Relaxed structures from a DFT study of the reaction Zr-O-H* + Ti(OMe)4 → Zr-O-Ti(OMe)3* + MeOH (next cycle's ligand exchange; following O-H* + ZrCl4 → O-ZrCl3* + HCl and then O-ZrCl3* + H2O → O-ZrCl2(OH)* + HCl and then O-ZrCl2(OH)* + H2O → O-ZrCl(OH)2* + HCl and then O-ZrCl(OH)2* + H2O → O-Zr(OH)3* + HCl; the grafted Zr is bonded to one O and one OH of the surface) on α-cristobalite SiO2(101) with 4.9 single silanols per nm²

They can include metastable forms, forms that only their symmetry keeps from distorting, and reference structures, such as a clean host or a free molecule. Many lattices were held, and may come from another functional. Learned potentials proposed many of the starting structures, and made any amorphous part.

A slab (3 C, 26 H, 70 O, 32 Si, 1 Ti and 1 Zr atoms), relaxed in r2SCAN+rVV10 with the first 40 atoms held:
133
Lattice="12.8567 0 0 -2.0524 12.6918 0 0 0 27.5" pbc="T T F"
H 7.08 2.814 6
H 3.353 5.987 6
H -0.375 9.16 6
H 8.755 12.333 6
H 1.73 0.184 6.474
H 10.859 3.357 6.474
H 7.132 6.53 6.474
H 3.405 9.703 6.474
O 5.86 1.102 7.332
O 2.133 4.275 7.332
O 11.262 7.448 7.332
O 7.535 10.621 7.332
Si 6.589 2.542 7.355
Si 2.862 5.715 7.355
Si -0.866 8.888 7.355
Si 8.264 12.061 7.355
Si 2.254 0.294 7.843
O 9.266 0.518 7.774
Si 11.383 3.467 7.843
O 5.539 3.691 7.774
Si 7.656 6.64 7.843
O 1.812 6.864 7.774
Si 3.929 9.813 7.843
O 10.942 10.037 7.774
O 0 2.816 7.898
O 9.129 5.989 7.898
O 5.402 9.162 7.898
O 1.675 12.335 7.898
Si 5.232 0.017 8.345
O 2.383 1.84 8.29
Si 1.505 3.19 8.345
O 11.512 5.013 8.29
Si 10.634 6.363 8.345
O 7.785 8.186 8.29
Si 6.907 9.536 8.345
O 4.058 11.358 8.29
O 7.806 2.577 8.414
O 4.078 5.75 8.414
O 0.351 8.923 8.414
O 9.48 12.096 8.414
Si 5.377 4.893 8.85
Si 1.648 8.064 8.849
Si 10.779 11.239 8.849
Si 9.106 1.717 8.857
O 10.408 2.674 8.867
O 6.682 5.847 8.867
O 2.955 9.017 8.868
O -0.773 12.193 8.867
O 5.246 0.68 9.818
O 1.545 3.828 9.824
O 10.649 6.988 9.835
O 6.946 10.174 9.828
O 5.175 4.313 10.342
O 1.429 7.473 10.335
O 10.57 10.662 10.342
O 8.929 1.131 10.358
O 0.119 2.12 11.216
O 5.588 8.446 11.248
O 1.838 11.627 11.195
Si 4.61 0.383 11.269
Si 0.893 3.542 11.266
O 9.283 5.303 11.309
Si 10.041 6.734 11.307
Si 6.342 9.874 11.289
O -0.14 4.729 11.623
O 3.575 1.545 11.692
O 9.019 7.926 11.683
O 5.284 11.043 11.666
Si 1.978 7.645 11.848
Si -1.725 10.843 11.849
Si 9.438 1.314 11.888
Si 5.698 4.487 11.864
O 7.169 3.851 12.037
O 3.454 7.006 11.98
O -0.255 10.2 11.984
O 10.914 0.701 12.111
O 9.541 2.87 12.296
O 5.816 6.037 12.296
Si 4.978 7.42 12.345
O 2.108 9.201 12.256
Si 1.279 10.591 12.32
O -1.596 12.403 12.252
O 5.815 0.408 12.357
Si 12.464 1.08 12.357
O 2.053 3.556 12.391
Si 8.692 4.244 12.39
O 11.237 6.76 12.399
O 7.511 9.921 12.401
Si 5.06 12.227 12.731
O 8.401 0.5 12.845
Si 3.376 2.718 12.803
O 4.673 3.688 12.825
Si -0.32 5.868 12.763
O 0.972 6.841 12.831
Si 8.842 9.085 12.809
O 10.124 10.067 12.844
O -0.178 1.775 13.82
O 5.132 8.153 13.781
O 1.484 11.279 13.752
O 8.757 4.866 13.887
H 0.719 1.718 14.18
H 9.624 5.106 14.235
O -0.614 5.168 14.204
H 3.267 5.524 14.227
H -0.538 8.703 14.205
O 4.661 11.552 14.195
O 3.061 2.145 14.279
H -0.405 4.228 14.274
O 8.704 8.479 14.303
H 4.987 10.654 14.368
H 4.576 7.769 14.51
H 7.908 7.97 14.487
H 3.826 1.772 14.786
C 3.124 5.746 15.289
C -0.45 8.835 15.287
H 5.955 1.346 15.397
Zr 2.494 11.657 15.403
O 5.112 0.894 15.48
H 2.076 5.544 15.537
O 3.456 7.105 15.542
H -0.728 9.861 15.547
O 0.872 8.584 15.692
H -1.131 8.136 15.783
H 3.768 5.09 15.883
O 3.366 10.005 16.039
Ti 2.494 8.444 16.374
O 1.071 11.763 16.723
H 0.513 12.383 17.192
O 2.36 8.13 18.136
H 0.542 8.111 19.112
C 1.567 8.478 19.242
H 1.536 9.565 19.371
H 1.988 8.027 20.146

A slab (3 C, 26 H, 70 O, 32 Si, 1 Ti and 1 Zr atoms), relaxed in r2SCAN+rVV10 with the first 40 atoms held:
133
Lattice="12.8567 0 0 -2.0524 12.6918 0 0 0 27.5" pbc="T T F"
H 7.08 2.814 6
H 3.353 5.987 6
H -0.375 9.16 6
H 8.755 12.333 6
H 1.73 0.184 6.474
H 10.859 3.357 6.474
H 7.132 6.53 6.474
H 3.405 9.703 6.474
O 5.86 1.102 7.332
O 2.133 4.275 7.332
O 11.262 7.448 7.332
O 7.535 10.621 7.332
Si 6.589 2.542 7.355
Si 2.862 5.715 7.355
Si -0.866 8.888 7.355
Si 8.264 12.061 7.355
Si 2.254 0.294 7.843
O 9.266 0.518 7.774
Si 11.383 3.467 7.843
O 5.539 3.691 7.774
Si 7.656 6.64 7.843
O 1.812 6.864 7.774
Si 3.929 9.813 7.843
O 10.942 10.037 7.774
O 0 2.816 7.898
O 9.129 5.989 7.898
O 5.402 9.162 7.898
O 1.675 12.335 7.898
Si 5.232 0.017 8.345
O 2.383 1.84 8.29
Si 1.505 3.19 8.345
O 11.512 5.013 8.29
Si 10.634 6.363 8.345
O 7.785 8.186 8.29
Si 6.907 9.536 8.345
O 4.058 11.358 8.29
O 7.806 2.577 8.414
O 4.078 5.75 8.414
O 0.351 8.923 8.414
O 9.48 12.096 8.414
Si 1.648 8.064 8.849
Si 10.78 11.239 8.85
Si 9.106 1.717 8.857
O 10.408 2.674 8.868
Si 5.377 4.893 8.851
O 6.682 5.847 8.867
O 2.955 9.017 8.868
O -0.773 12.193 8.867
O 5.244 0.676 9.82
O 1.547 3.827 9.824
O 10.65 6.988 9.835
O 6.952 10.173 9.828
O 5.178 4.316 10.345
O 1.423 7.474 10.334
O 10.574 10.664 10.344
O 8.926 1.131 10.358
O 0.124 2.115 11.215
O 5.589 8.442 11.24
O 1.84 11.626 11.208
Si 4.613 0.382 11.274
Si 0.897 3.538 11.265
O 9.284 5.297 11.303
Si 10.041 6.73 11.306
Si 6.344 9.87 11.287
O -0.141 4.723 11.62
O 3.58 1.545 11.697
O 9.019 7.92 11.685
O 5.286 11.039 11.661
Si 1.975 7.64 11.845
Si 9.438 1.31 11.887
Si 5.698 4.491 11.867
Si -1.724 10.843 11.853
O 7.17 3.856 12.045
O 3.452 6.999 11.967
O -0.253 10.201 11.995
O 10.916 0.699 12.103
O 9.539 2.865 12.298
O 5.815 6.042 12.301
Si 4.972 7.422 12.338
O 2.105 9.193 12.262
Si 1.282 10.587 12.331
O -1.596 12.402 12.262
O 5.821 0.406 12.359
Si 12.464 1.08 12.357
O 2.055 3.556 12.391
Si 8.696 4.243 12.39
O 11.237 6.753 12.399
O 7.51 9.913 12.403
Si 5.062 12.219 12.731
O 8.404 0.492 12.846
Si 3.378 2.719 12.807
O 4.673 3.692 12.827
Si -0.321 5.859 12.76
O 0.971 6.835 12.83
Si 8.844 9.081 12.81
O 10.124 10.065 12.844
O -0.188 1.782 13.817
O 5.108 8.165 13.772
O 1.491 11.262 13.768
O 8.772 4.871 13.884
H 0.695 1.7 14.206
H 9.646 5.088 14.231
O -0.616 5.158 14.2
H 3.21 5.505 14.216
H -0.473 8.592 14.226
O 4.664 11.537 14.19
O 3.062 2.15 14.283
H -0.4 4.22 14.273
O 8.713 8.476 14.305
H 4.981 10.633 14.352
H 4.518 7.796 14.481
H 7.939 7.933 14.484
H 3.822 1.784 14.8
H 5.98 1.343 15.324
C 3.06 5.763 15.268
C -0.471 8.893 15.278
H -0.728 9.956 15.334
Zr 2.499 11.675 15.416
O 5.14 0.903 15.471
H 2.02 5.535 15.528
O 3.34 7.143 15.461
H -1.224 8.307 15.814
O 0.799 8.676 15.841
H 3.728 5.156 15.886
O 3.357 10.007 16.051
Ti 2.465 8.466 16.399
O 1.082 11.841 16.723
H 0.432 11.394 17.263
O 2.435 8.085 18.152
H 0.592 8.204 19.081
C 1.663 8.191 19.318
H 1.917 9.109 19.858
H 1.865 7.335 19.971

A slab (3 C, 26 H, 70 O, 32 Si, 1 Ti and 1 Zr atoms), relaxed in r2SCAN+rVV10 with the first 40 atoms held:
133
Lattice="12.8567 0 0 -2.0524 12.6918 0 0 0 27.5" pbc="T T F"
H 7.08 2.814 6
H 3.353 5.987 6
H -0.375 9.16 6
H 8.755 12.333 6
H 1.73 0.184 6.474
H 10.859 3.357 6.474
H 7.132 6.53 6.474
H 3.405 9.703 6.474
O 5.86 1.102 7.332
O 2.133 4.275 7.332
O 11.262 7.448 7.332
O 7.535 10.621 7.332
Si 6.589 2.542 7.355
Si 2.862 5.715 7.355
Si -0.866 8.888 7.355
Si 8.264 12.061 7.355
Si 2.254 0.294 7.843
O 9.266 0.518 7.774
Si 11.383 3.467 7.843
O 5.539 3.691 7.774
Si 7.656 6.64 7.843
O 1.812 6.864 7.774
Si 3.929 9.813 7.843
O 10.942 10.037 7.774
O 0 2.816 7.898
O 9.129 5.989 7.898
O 5.402 9.162 7.898
O 1.675 12.335 7.898
Si 5.232 0.017 8.345
O 2.383 1.84 8.29
Si 1.505 3.19 8.345
O 11.512 5.013 8.29
Si 10.634 6.363 8.345
O 7.785 8.186 8.29
Si 6.907 9.536 8.345
O 4.058 11.358 8.29
O 7.806 2.577 8.414
O 4.078 5.75 8.414
O 0.351 8.923 8.414
O 9.48 12.096 8.414
Si 1.648 8.064 8.849
Si 10.779 11.239 8.849
Si 9.106 1.717 8.857
O 10.408 2.674 8.867
Si 5.377 4.893 8.85
O 6.682 5.847 8.867
O 2.955 9.017 8.868
O -0.773 12.193 8.867
O 5.245 0.681 9.818
O 1.546 3.826 9.824
O 10.65 6.988 9.835
O 6.948 10.172 9.829
O 5.177 4.314 10.343
O 1.425 7.473 10.334
O 10.57 10.664 10.342
O 8.927 1.131 10.359
O 0.119 2.116 11.216
O 5.586 8.443 11.246
O 1.841 11.625 11.194
Si 4.61 0.383 11.27
Si 0.894 3.538 11.266
O 9.283 5.296 11.303
Si 10.04 6.729 11.306
Si 6.342 9.87 11.29
O -0.141 4.725 11.62
O 3.575 1.544 11.695
O 9.017 7.92 11.684
O 5.284 11.039 11.666
Si 1.975 7.641 11.846
Si -1.725 10.843 11.85
Si 9.435 1.309 11.889
Si 5.697 4.489 11.866
O 7.168 3.854 12.044
O 3.451 7.001 11.973
O -0.254 10.201 11.985
O 10.913 0.699 12.109
O 9.538 2.865 12.3
O 5.814 6.039 12.299
Si 4.972 7.42 12.344
O 2.105 9.196 12.258
Si 1.28 10.589 12.32
O -1.598 12.402 12.26
O 5.817 0.408 12.355
Si 12.462 1.079 12.358
O 2.052 3.554 12.392
Si 8.694 4.243 12.39
O 11.235 6.753 12.399
O 7.511 9.914 12.403
Si 5.057 12.221 12.732
O 8.4 0.493 12.847
Si 3.376 2.717 12.806
O 4.671 3.69 12.825
Si -0.321 5.861 12.76
O 0.969 6.837 12.83
Si 8.844 9.08 12.809
O 10.124 10.064 12.842
O -0.186 1.778 13.82
O 5.113 8.156 13.779
O 1.488 11.275 13.751
O 8.77 4.873 13.884
H 0.705 1.709 14.194
H 9.644 5.09 14.23
O -0.616 5.161 14.201
H 3.242 5.499 14.24
H -0.54 8.622 14.181
O 4.647 11.544 14.192
O 3.062 2.147 14.283
H -0.403 4.221 14.273
O 8.715 8.476 14.304
H 4.969 10.644 14.365
H 4.54 7.775 14.498
H 7.941 7.931 14.484
H 3.824 1.781 14.799
C -0.484 8.847 15.249
H 5.979 1.318 15.307
C 3.066 5.754 15.289
H -0.752 9.899 15.398
Zr 2.477 11.675 15.409
O 5.131 0.904 15.479
H 2.01 5.564 15.51
O 3.393 7.121 15.506
O 0.817 8.613 15.722
H -1.197 8.21 15.781
H 3.689 5.117 15.923
O 3.338 10.01 16.047
Ti 2.454 8.457 16.368
O 1.043 11.831 16.681
H 0.304 11.75 17.278
O 2.324 8.111 18.126
H 0.417 8.123 18.923
C 1.456 8.327 19.208
H 1.529 9.363 19.556
H 1.729 7.662 20.033

A slab (3 C, 26 H, 70 O, 32 Si, 1 Ti and 1 Zr atoms), relaxed in r2SCAN+rVV10 with the first 40 atoms held:
133
Lattice="12.8567 0 0 -2.0524 12.6918 0 0 0 27.5" pbc="T T F"
H 7.08 2.814 6
H 3.353 5.987 6
H -0.375 9.16 6
H 8.755 12.333 6
H 1.73 0.184 6.474
H 10.859 3.357 6.474
H 7.132 6.53 6.474
H 3.405 9.703 6.474
O 5.86 1.102 7.332
O 2.133 4.275 7.332
O 11.262 7.448 7.332
O 7.535 10.621 7.332
Si 6.589 2.542 7.355
Si 2.862 5.715 7.355
Si -0.866 8.888 7.355
Si 8.264 12.061 7.355
Si 2.254 0.294 7.843
O 9.266 0.518 7.774
Si 11.383 3.467 7.843
O 5.539 3.691 7.774
Si 7.656 6.64 7.843
O 1.812 6.864 7.774
Si 3.929 9.813 7.843
O 10.942 10.037 7.774
O 0 2.816 7.898
O 9.129 5.989 7.898
O 5.402 9.162 7.898
O 1.675 12.335 7.898
Si 5.232 0.017 8.345
O 2.383 1.84 8.29
Si 1.505 3.19 8.345
O 11.512 5.013 8.29
Si 10.634 6.363 8.345
O 7.785 8.186 8.29
Si 6.907 9.536 8.345
O 4.058 11.358 8.29
O 7.806 2.577 8.414
O 4.078 5.75 8.414
O 0.351 8.923 8.414
O 9.48 12.096 8.414
Si 1.65 8.062 8.849
Si 9.109 1.72 8.851
O 10.408 2.677 8.867
Si 5.377 4.892 8.853
O 6.68 5.848 8.866
O 2.951 9.022 8.867
Si 10.781 11.238 8.851
O -0.774 12.194 8.866
O 5.241 0.664 9.827
O 1.533 3.847 9.815
O 10.642 7.021 9.821
O 6.916 10.173 9.829
O 5.188 4.3 10.345
O 1.454 7.442 10.326
O 10.583 10.66 10.345
O 8.945 1.134 10.352
O 0.088 2.196 11.243
Si 4.57 0.449 11.277
Si 0.867 3.617 11.259
O 9.187 5.394 11.256
Si 9.983 6.807 11.276
O 5.451 8.549 11.293
Si 6.271 9.941 11.286
O 1.736 11.727 11.268
O 3.578 1.668 11.634
O -0.157 4.821 11.587
O 8.982 8.025 11.628
O 5.269 11.172 11.628
Si 1.952 7.676 11.849
Si 9.441 1.389 11.875
Si 5.681 4.535 11.871
Si -1.76 10.882 11.866
O 7.147 3.898 12.112
O 3.414 7.045 12.099
O -0.301 10.233 12.082
O 10.901 0.772 12.167
O 9.547 2.959 12.213
O 5.82 6.104 12.208
O 2.091 9.253 12.152
O -1.619 12.453 12.215
O 5.756 0.468 12.391
Si 12.461 1.137 12.377
O 2.028 3.656 12.382
Si 8.684 4.32 12.363
O 11.158 6.806 12.388
Si 4.953 7.455 12.394
O 7.435 9.984 12.405
Si 1.246 10.617 12.352
Si -0.379 5.942 12.739
Si 5.045 12.342 12.712
O 8.374 0.625 12.839
Si 3.345 2.801 12.78
O 0.894 6.938 12.83
Si 8.777 9.148 12.788
O 10.045 10.148 12.849
O 4.636 3.779 12.851
O -0.136 1.792 13.848
O 1.542 11.176 13.827
O 8.852 4.94 13.852
O 5.258 8.008 13.877
H 0.789 1.788 14.145
H 9.745 5.186 14.131
O 2.963 2.15 14.209
O -0.71 5.223 14.163
O 4.723 11.652 14.192
H -0.369 4.331 14.298
O 8.603 8.501 14.26
H 7.773 8.031 14.409
H 4.621 8.57 14.392
H 5.345 10.973 14.49
H 3.616 1.594 14.694
H 7.124 2.941 14.822
H 8.702 2.403 15.446
O 3.699 9.473 15.414
Zr 2.668 11.253 15.449
O 4.72 0.662 15.602
C 7.751 2.869 15.718
H 3.379 8.79 16.013
H 7.942 3.876 16.093
O 7.109 2.107 16.721
H 0.465 10.444 16.838
O 1.371 10.756 16.811
Ti 5.723 1.024 17.012
O 4.098 11.861 17.119
H 5.066 10.14 17.688
C 4.628 11.032 18.144
H 2.997 0.434 18.382
O 4.772 1.519 18.458
H 2.838 2.184 18.688
H 5.404 11.566 18.7
H 3.83 10.733 18.83
C 3.445 1.297 18.889
H 3.447 1.111 19.967

A slab (3 C, 26 H, 70 O, 32 Si, 1 Ti and 1 Zr atoms), relaxed in r2SCAN+rVV10 with the first 40 atoms held:
133
Lattice="12.8567 0 0 -2.0524 12.6918 0 0 0 27.5" pbc="T T F"
H 7.08 2.814 6
H 3.353 5.987 6
H -0.375 9.16 6
H 8.755 12.333 6
H 1.73 0.184 6.474
H 10.859 3.357 6.474
H 7.132 6.53 6.474
H 3.405 9.703 6.474
O 5.86 1.102 7.332
O 2.133 4.275 7.332
O 11.262 7.448 7.332
O 7.535 10.621 7.332
Si 6.589 2.542 7.355
Si 2.862 5.715 7.355
Si -0.866 8.888 7.355
Si 8.264 12.061 7.355
Si 2.254 0.294 7.843
O 9.266 0.518 7.774
Si 11.383 3.467 7.843
O 5.539 3.691 7.774
Si 7.656 6.64 7.843
O 1.812 6.864 7.774
Si 3.929 9.813 7.843
O 10.942 10.037 7.774
O 0 2.816 7.898
O 9.129 5.989 7.898
O 5.402 9.162 7.898
O 1.675 12.335 7.898
Si 5.232 0.017 8.345
O 2.383 1.84 8.29
Si 1.505 3.19 8.345
O 11.512 5.013 8.29
Si 10.634 6.363 8.345
O 7.785 8.186 8.29
Si 6.907 9.536 8.345
O 4.058 11.358 8.29
O 7.806 2.577 8.414
O 4.078 5.75 8.414
O 0.351 8.923 8.414
O 9.48 12.096 8.414
Si 9.11 1.721 8.848
Si 1.648 8.062 8.846
O 10.408 2.68 8.866
Si 5.377 4.892 8.854
O 6.679 5.849 8.866
O 2.952 9.019 8.868
Si 10.783 11.239 8.852
O -0.773 12.196 8.866
O 5.236 0.669 9.824
O 1.538 3.86 9.807
O 10.65 7.007 9.825
O 6.897 10.158 9.84
O 8.961 1.129 10.346
O 5.187 4.307 10.349
O 1.425 7.447 10.321
O 10.606 10.664 10.352
O 0.116 2.187 11.224
Si 0.875 3.618 11.249
Si 4.586 0.449 11.283
O 9.173 5.411 11.291
Si 9.994 6.806 11.284
Si 6.278 9.947 11.314
O 1.784 11.708 11.289
O 5.462 8.553 11.358
O 3.571 1.647 11.648
O -0.164 4.808 11.582
O 9.013 8.045 11.609
O 5.285 11.179 11.674
Si 1.947 7.654 11.837
Si 9.473 1.401 11.86
Si 5.686 4.519 11.877
Si -1.726 10.886 11.871
O 3.41 7.003 12.03
O 7.152 3.878 12.099
O -0.266 10.24 12.098
O 10.931 0.778 12.156
O 9.578 2.974 12.181
O 5.822 6.088 12.237
O 2.111 9.223 12.172
O -1.59 12.456 12.225
O 5.789 0.502 12.373
Si 12.49 1.141 12.37
O 2.038 3.666 12.367
Si 8.682 4.308 12.375
O 11.168 6.8 12.397
Si 4.928 7.422 12.399
O 7.467 9.991 12.409
Si 1.288 10.601 12.372
Si -0.376 5.922 12.742
Si 5.074 12.378 12.733
O 8.413 0.652 12.834
Si 3.338 2.794 12.783
O 0.903 6.912 12.829
Si 8.808 9.156 12.775
O 4.643 3.755 12.852
O 10.077 10.153 12.857
O -0.107 1.81 13.835
O 1.601 11.15 13.847
O 8.825 4.877 13.886
O 5.127 7.928 13.925
H 0.82 1.815 14.13
O 2.936 2.161 14.212
H 9.712 5.117 14.183
O -0.697 5.192 14.161
O 8.645 8.479 14.239
O 4.779 11.795 14.244
H -0.368 4.292 14.275
H 4.486 8.53 14.347
H 7.787 8.076 14.417
H 3.611 1.641 14.725
H 5.533 11.319 14.68
H 5.614 1.269 15.246
O 4.815 0.783 15.473
Zr 2.65 11.456 15.491
O 3.729 9.626 15.625
H 8.518 10.352 15.683
O 6.471 10.453 15.843
H 7.838 11.997 15.845
C 7.758 10.957 16.18
Ti 4.991 9.945 16.797
H 0.337 10.926 16.839
O 1.253 11.203 16.811
O 4.171 11.576 17.232
H 7.92 10.918 17.263
H 6.901 0.785 17.667
H 4.848 6.803 18.155
O 5.263 8.825 18.168
C 4.325 12.648 18.151
H 5.39 0.296 18.47
C 4.876 7.652 18.845
H 4.897 12.318 19.023
H 3.884 7.779 19.29
H 5.598 7.44 19.639
